Computed values

compound, symmetry, case, theory, remark, result
an isolated pair of neutral Cr and Ta atoms, -, "lowest electronic state found, head-on collision, by centre-of-mass energy", scalar-relativistic MP2, "not checked against measurements; lacks spin-orbit coupling, which matters here; far from CCSD(T), as second order isn't enough", r_min at 30 eV 1.211 Å
"β-Si3N4(0001) surface with OH and NH densities of 6.0 and 6.0 nm⁻², respectively", -, "reaction O-H* + Mo(NtBu)2(NMe2)2 → O-Mo(NtBu)(NHtBu)(NMe2)2* (Mo(NtBu)2(NMe2)2 = bis(tert-butylimido)bis(dimethylamido)molybdenum), 1.50 nm² periodic slab model", HSE06-D3(BJ)//r2SCAN+rVV10, r2SCAN+rVV10 missed its lab check on barriers; a lower path may exist; the slab has a lower form, energy barrier with respect to the adsorbed state 0.64 eV; apparent activation energy relative to the separated reactants -0.54 eV
amorphous InGaZnO4 of low density (5.24 g/cm³), -, "O atom (bonded to 1 In, 1 Ga and 1 Zn at 1.92 to 2.17 Å), defect-free, quenched sample 2", LAK on r2SCAN geometries, such values missed their lab check; a learned potential made the glass, ¹⁷O quadrupolar coupling constant C_Q 3.45 MHz
hexagonal tantalum disilicide (TaSi2), "P6222, hexagonal", "point defect Ti_Ta, Δμ_i ≤ 0 and vacancy E_f ≥ 0 as the only bounds on the rich limits, no limits from other compounds", RPBE on r2SCAN geometries, not checked against measurements, "Ti impurity formation energy in the Ta-rich limit, referenced to bulk Ti -0.37 eV; Ti impurity formation energy in the Si-rich limit, referenced to bulk Ti -1.70 eV"
the reaction Ta((CH3)3CN)(N(CH3)2)(NH)* → Ta((CH3)3CN)(NH)* + N(CH3)2* on N-terminated ε-TaN(10-11), -, -, optB88-vdW//rev-vdW-DF2, "the same calculation in rev-vdW-DF2 missed its lab check; the saddle has no imaginary mode on a rigid slab; the barrier may be too low, as DFT didn't follow the whole path", transition-state energy relative to the adsorbed reactant 1.07 eV
clean TiN(100), -, "O atom (bonded to Mo, and to Ti of the surface; one of 2 alike) of intact adsorbed MoO2Cl2, 0.86 nm⁻² coverage", RPBE ΔSCF on r2SCAN+rVV10 geometries, "its lab check passed, but had no case like this", "O 1s core-level binding energy (CLBE, Fermi-level reference, aligned to one measured peak) 529.85 eV"
amorphous SiO2 surface with an OH density of 4.1 nm⁻², -, "reaction O-H* + HfCpCl3 → O-HfCl3* + CpH (HfCpCl3 = trichloro(cyclopentadienyl)hafnium) at a full inhibitor layer of (dimethylamino)trimethylsilane (bound by SiMe3(NMe2) + H* → SiC3H9* + C2H7N; 2.8 per nm²), 1.45 nm² periodic slab model", ωB97M-V//r2SCAN+rVV10, not checked against measurements; a higher saddle may lie on the way; one patch of a glass that a learned potential made; the slab has a lower form, "apparent activation energy relative to the separated reactants 2.21 eV; energy barrier with respect to the adsorbed state 2.90 eV; change in transition-state energy due to the inhibitor (inhibited − uninhibited, most favorable site on each) 2.09 eV"
nitrogen interstitial in the subsurface region of W(110), -, "1.8 N nm⁻², minimum-energy subsurface site no deeper than 2.15 Å", rev-vdW-DF2, -, maximum host-atom displacement 0.66 Å; strain energy in the host matrix 1.68 eV
gas-phase reaction Ru(CH3)Cp(CO)2 → Ru(CH3)(CO)2 + Cp, -, -, a collision-limit estimate on CCSD(T)//PBE0-D3(BJ) with Lindemann falloff, not checked against measurements, decadic logarithm of the maximum rate coefficient in s⁻¹ at 300 °C in 100 Pa of N2 -19.1
bare TiN(100) versus amorphous SiO2 with 4.1 OH per nm², -, "initial uptake of (1-ethyl-1,4-cyclohexadiene)(ethylbenzene)ruthenium after the inhibitor trimethoxy(propyl)silane (100 Pa; a layer with a one-molecule gap in each cell wherever it stays), precursor at 10 Pa", transition-state theory on optB88-vdW//r2SCAN+rVV10 (no better than guessing on published processes), "r2SCAN+rVV10 missed its lab check on sticking probabilities; first steps on ideal surfaces, not a film's selectivity; one patch of a glass that a learned potential made; the limits are for a further step that takes 1 s or no time; the reference surface relaxed to a lower form; the slab has a lower form; this approach missed its lab check on selectivity; uptake on SiO2 is rough; uptake on TiN(100) may be too low", "lower-bound log₁₀ uptake-rate ratio, TiN(100)/SiO2, at 250 °C 10.4; lower-bound log₁₀ uptake-rate ratio, TiN(100)/SiO2, at 350 °C 8.9; upper bound on log10(r_TiN(100)/r_SiO2) at 250 °C 12.1; upper bound on log10(r_TiN(100)/r_SiO2) at 350 °C 12.6"
dissociation step *CHC(C)O → *CCO + *CH on the (211) facet of Ir, -, -, harmonic transition-state theory on optB88-vdW//rev-vdW-DF2, the same calculation in rev-vdW-DF2 missed its lab check on barriers, "base-10 logarithm of the forward reaction rate constant in s⁻¹ at 200 °C 4.4; base-10 logarithm of the forward reaction rate constant in s⁻¹ at 300 °C 6.1; base-10 logarithm of the forward reaction rate constant in s⁻¹ at 400 °C 7.2; log10 of the reverse rate constant in s⁻¹ at 300 °C, per site at unit coverages 5.5"
zinc(II) oxide (ZnO), -, "H_i-N_O complex, charge 0, Cs symmetry, atom: the defect's H, with 1 N as neighbours", r2SCAN meta-GGA, -, "Einstein wavenumber ν̃_E in the stiffest direction with the remaining atoms held fixed 3190 cm-1; Einstein-oscillator wavenumber ν̃_E for one atom vibrating along its second-stiffest axis in an otherwise rigid lattice 785 cm-1; ν̃_E (softest axis, all other atoms fixed) 743 cm-1"
a-Al2O3/a-In3GaZn2O8 interface with a nearby oxygen vacancy, -, "interface 1, depth 1.1 Å into a-In3GaZn2O8, CN(Ga) = 1, CN(In) = 1, CN(Zn) = 1, Fermi energy at the a-In3GaZn2O8 VBM, molecular O2 as reference", HISS, one site in one model; includes a wider rearrangement of the stack; not converged with the cell's size; not checked against measurements, E_f (q = +1) 0.60 eV; E_f (q = 0) 3.93 eV
"GaN (wurtzite), Sc content 8.33% of cation sites", -, "biaxially strained (+2%) (0001) film, single Ga44Sc4N48 SQS, coherent polarization reversal through the layered hexagonal phase", DFT-LDA, the same calculation in r2SCAN+rVV10 missed its lab check; real films switch at far lower fields, "intrinsic coercive field for forward switching, from the steepest slope of the energy path 33.1 MV/cm; intrinsic coercive field from max. dE/dP along the path, backward switching 33.1 MV/cm"
gas-phase reaction of MoBr4 with H2 giving the oxidative-addition product MoH2Br4, -, -, transition-state theory with Eckart tunneling on CCSD(T)//ωB97X-D3(BJ), "the same calculation in ωB97M-V missed its lab check on rates; part of the path wasn't followed, so the barrier may be higher; needs a change of spin, so may be far slower; may be far slower at low pressure; a path in another spin may be far faster; its basis overbinds saddles with such heavy atoms, so the barrier is probably too low", base-10 logarithm of the bimolecular rate constant in cm³ molecule⁻¹ s⁻¹ for the singlet path at 100 °C in the high-pressure limit -35.3; base-10 logarithm of the bimolecular rate constant in cm³ molecule⁻¹ s⁻¹ for the singlet path at 200 °C in the high-pressure limit -30.3; base-10 logarithm of the bimolecular rate constant in cm³ molecule⁻¹ s⁻¹ for the singlet path at 300 °C in the high-pressure limit -27.1; base-10 logarithm of the bimolecular rate constant in cm³ molecule⁻¹ s⁻¹ for the singlet path at 400 °C in the high-pressure limit -24.8
"adsorbed N atom on O-precovered Ru(0001), O precoverage 11.8 × 10¹⁴ cm⁻²", -, periodic surface cell of 1.02 square nanometres, rev-vdW-DF2, -, "adsorbate net charge from Bader charge analysis -0.70 e; work function change upon adsorption, ΔΦ 0.25 eV; ω_max of the adsorbate (harmonic) 560 cm-1"
single Cu adatom at an A-type step on Cu(111) with Sn in every other edge site, -, -, RPBE, "the same calculation in r2SCAN+rVV10 missed its lab check on barriers; the adatom is metastable, as it's lower once it enters or rearranges the surface; the added element's arrangement is assumed", "diffusion barrier for hops on the terrace above the step 0.061 eV; activation energy for adatom hopping along the foot of the step 0.217 eV; energy barrier for an adatom at the upper step edge to hop down to the lower terrace 0.459 eV; saddle-point energy for hopping down the step relative to the terrace-diffusion saddle point 0.445 eV; exchange barrier for interlayer transport down the step, measured from the upper-edge site 0.196 eV; ESB for descent by exchange (descent transition state relative to terrace transition state) 0.181 eV"
amorphous Ga2O3, -, "O atom (bonded to 3 Ga; 3.08 Å from the defect) (the 2nd highest in shift of 3 such) at an O vacancy (charge 0; the missing O was bonded to 3 Ga; nearest metals Ga at 1.3 Å, Ga at 1.8 Å, Ga at 1.9 Å, Ga at 3.2 Å and Ga at 3.4 Å)", r2SCAN meta-GGA, not checked against measurements; a learned potential made the glass; includes a lasting rearrangement of the glass; with the core hole its sign may differ, initial-state O 1s core-level binding energy shift relative to the O average in the defect-free film -0.24 eV; defect-induced initial-state shift in the O 1s binding energy of the same atom 0.41 eV
H/Si(100)-(2×1) at one H per dimer atom, -, "reaction Si-H* + BCl3 → Si-Cl* + BHCl2, 1.18 nm² periodic slab model", r2SCAN+rVV10, -, Si–Cl separation at the saddle point for the bond that forms 2.67 Å; B–H separation at the saddle point for the bond that forms 1.28 Å; Si–H separation at the saddle point for the bond that breaks 1.73 Å; B–Cl separation at the saddle point for the bond that breaks 1.89 Å; lower bound on the imaginary frequency of the transition state 150 cm-1; zero-point correction to the TS energy referenced to the separated reactants 0.04 eV
short-circuited Ir(110)/Hf0.5Zr0.5O2(001)/Ir(110) capacitor with a polar Pca2_1 film, -, "ferroelectric: ordered alloy, 8 cation layers, single domain, electrodes: FCC Ir strained to the ferroelectric, interfaces: abrupt, polarization reference: cubic fluorite", TASK on r2SCAN+rVV10 geometries, the same calculation in HSE06 missed its lab check, n-type Schottky barrier with polarisation pointing away from the interface 2.67 eV; n-type Schottky barrier with polarisation pointing towards the interface 2.79 eV; hole injection barrier at the electrode from which the polarization points away 2.67 eV; hole Schottky barrier height with polarization pointing toward the interface 2.55 eV
non-crystalline Si4O5N2, -, "one CH4 molecule, energetically preferred site in one glass model, centered 2.53 Å from the nearest atom of the unperturbed network, closest approach H–O at 2.20 Å", PBE0-D3(BJ) on r2SCAN+rVV10 geometries, not checked against measurements; a learned potential made the glass, "solution energy E_sol (gas-phase reference, negative = bound) -0.01 eV"
hydroxylated α-Al2O3(0001) surface with 15.3 bridging OH groups per nm², -, "C atom (in C8H8O2Ru; bonded to O and Ru; one of 2 alike) of the adsorbed product of the step Ru(chd)(CO)3 → Ru(chd)(CO)2* + CO (chd = 1,3-cyclohexadiene), 0.73 nm⁻² coverage", r2SCAN on r2SCAN+rVV10 geometries, the product may have lower forms, "Bader atomic charge q(C) in the electronic ground state 0.91 e; Bader charge on core-ionised C, counting the hole's positive charge 0.35 e; core-hole-induced increase in the adsorbate's Bader electron count (overestimates CT) 0.14"
conversion of adsorbed C5H4Et and one O adatom into the adsorbates cyclo[C(CH2CH2)CHCHCHCH] and OH on Mo(110), -, -, RPBE//rev-vdW-DF2, -, activation barrier with respect to the separately adsorbed reactants 1.76 eV
the gas-phase ligand exchange TiBr4 + SiH3N(CH3)2 → Ti(N(CH3)2)Br3 + SiH3Br, -, -, ωB97M-V//ωB97X-D3(BJ), -, κ_Eck at 100 °C for the highest-lying TS 1; κ_Eck at 200 °C for the highest-lying TS 1; κ_Eck at 300 °C for the highest-lying TS 1; κ_Eck at 400 °C for the highest-lying TS 1
"monoclinic ZrO2 (space group P21/c) in which yttrium substitutes for 12.5% of the cations, filling one by one consecutive cation layers normal to b of the polar phase, and 3.12% of the oxygen sites are left empty to compensate", -, "no applied stress or strain, modeled with a Zr28Y4O62 cell", HSE06 hybrid DFT, -, average low-frequency dielectric constant at constant strain 19.0; average ion-clamped dielectric constant ε_∞ 4.36; lowest eigenvalue of the clamped static dielectric tensor 16.6; intermediate principal component of the static permittivity tensor (clamped) 19.9; largest principal static ε_r at constant strain 20.4
reaction Ru(Me-amd)2* → Ru(Me-amd)* + Me-amd* on Ru/Si-terminated CsCl-type RuSi(110), -, "Me-amd: N,N'-dimethylacetamidinate", rev-vdW-DF2, "this method missed its lab check; the barrier may be far too high, as the path may not begin at the reactant's lowest pose", transition-state energy relative to the adsorbed reactant 1.12 eV
C–O cleavage step CO(ad) → C(ad) + O(ad) on Rh(211) initially covered with 7.5 × 10¹⁴ O atoms per cm², -, periodic surface cell of 1.07 square nanometres, harmonic transition-state theory on RPBE//rev-vdW-DF2, "the layer rearranges into a higher form than its reference, and a lower one may exist; the barrier may be too low, as DFT didn't follow the whole path", "base-10 logarithm of the forward reaction rate constant in s⁻¹ at 200 °C -21.7; base-10 logarithm of the forward reaction rate constant in s⁻¹ at 300 °C -15.9; base-10 logarithm of the forward reaction rate constant in s⁻¹ at 400 °C -11.8; log10 of the reverse rate constant in s⁻¹ at 300 °C, per site at unit coverages -1.5; log₁₀ of the reaction probability per gas-surface collision at 300 °C, without blocking by the layer -21.7"
polar orthorhombic hafnia, "Pca21, orthorhombic", "Cu_i migration, path: the lowest for long-range travel along one line, charge +2", DFT (PBEsol), the supercell may bias an open shell's anisotropy; not checked against measurements, "ΔP_min, lowest principal value of the transition-state elastic dipole tensor less the orientational average of the ground-state one (P > 0 for expansion) -5.5 eV; intermediate principal value of the saddle-point elastic dipole tensor relative to the orientation-averaged ground state (positive = expansive) 0.1 eV; ΔP_max, largest principal elastic dipole of the transition state after subtracting the orientation-averaged ground-state dipole (positive for dilatation of the crystal) 12.9 eV"
gaseous SiH2(OH2), -, name: aquadihydridosilicon, ωB97M-V//ωB97X-D3(BJ), not checked against measurements, ionisation energy (vertical) 8.11 eV; ionization energy (adiabatic) 7.39 eV; adiabatic electron affinity (anion is a weakly bound complex of fragments) 0.82 eV; vertical detachment energy (VDE) of the anion as a loosely bound fragment complex 1.42 eV
gaseous WFCl, -, name: chlorofluorotungsten, B2GP-PLYP-D3(BJ)//ωB97X-D3(BJ), "not checked against measurements; includes a large, rough spin-orbit shift; a ground state's spin is unsure", ionisation energy (vertical) 8.38 eV
amorphous gallium zinc oxide (2:1 Ga:Zn) with one O replaced by N, -, "defect charge state 0, first coordination shell of N: 2 Ga at 1.89 and 1.91 Å, 1 Zn at 2.00 Å", r2SCAN meta-GGA, a learned potential made the glass, Bader charge on that N atom -1.16 e
cyclo[CH(SiH)CHCHCHCH] adsorbed on Si-terminated Mo3Si(110), -, -, rev-vdW-DF2, "some starts fell apart, so it may be short-lived", "shortest silicon-silicon bond from adsorbate to surface 2.41 Å; shortest interfacial Si–Mo bond, adsorbate Si to surface Mo 2.46 Å; shortest interfacial H–Mo bond, adsorbate H to surface Mo 1.82 Å; d(Si–H) in the adsorbate 1.70 Å; d(Si–C) in the adsorbate 1.94 Å; longest C–C bond in the adsorbed species 1.49 Å"